DFT results

With r²SCANh, we obtain for NiTa2O6 (P42/mnm) (remark: in its own antiferromagnetic order) a net magnetic moment μ of 0.00 μB per atom.